{"formula": "(001) Nb2Ru surface", "sg": "I4/mmm", "case": "4.8 Å thick", "xc": "HSE", "remark": "doubtful: it includes the strain energy of another functional's geometry", "surface energy [J/m2]": 3.3}
{"formula": "YRhF6", "sg": "R-3", "xc": "SCAN+rVV10", "calculated widest gap near the Fermi level [eV]": 2.810, "calculated gap between filled and empty levels [eV]": 2.810}
{"formula": "YSc2Hf3CN5", "sg": "Cm", "xc": "GGA-PBEsol", "volume [Å³/atom]": 12}
{"formula": "double perovskite Ca2FeSbO6", "xc": "r²SCAN", "remark": "not the ground state", "largest spin moment on one atom [μB]": 4.070}
{"formula": "InGa4Te7", "sg": "Pmn2_1", "xc": "GGA-PBEsol", "energy of formation [eV/atom]": -0.2}
{"formula": "Ag4CuIn", "sg": "Amm2", "xc": "GGA-PBEsol", "bulk modulus [GPa]": 111}
{"formula": "Li4Ti4Pt4Al3Ga", "sg": "I4mm", "xc": "r²SCAN", "volume [Å³/atom]": 15}
{"formula": "AgCu3Al2", "sg": "P3m1", "xc": "HSE", "density of states within about 0.2 eV of the Fermi level [states/eV per atom]": 0.247}